Crystal; Symmetry; Functional; Total magnetic moment per atom [μB per atom]
NpSe; Fm-3m; OFR2; 2.09
AlPu3; P4mm; optB86b-vdW+U+SOC; 0.00